Computed values

Q: What does DFT (PBEsol) give for Sc₃RhSi₃ (Pnma)?
A: The volume is 17 Å³/atom.

Task: estimate the Boltzmann equation in r2SCAN+rVV10 result for Pr3GaTe2 (C2/m) (temperature: 300).
Answer: mean width of the phonons, as a share of their frequency, at 300 K by the Boltzmann equation in r2SCAN 0.50 % and share of the lattice thermal conductivity that is tunnelling between modes at 300 K by the Boltzmann equation in r2SCAN 3.00 %